DFT results

DD-r²SCANH with spin-orbit coupling run on Al3Ga5Be4O16 (P-1, triclinic) finished: calculated electronic band gap = 7.9 eV
DFT (r2SCAN) run on Ta2IrO6 (P42/mnm, tetragonal) finished: mass per unit volume = 10.39 g/cc, signed distance to the hull of all other phases (positive above) = 236 meV atom⁻¹, cohesive energy per atom = 6.78 eV/atom, N(E_F) = 0.15 per eV per atom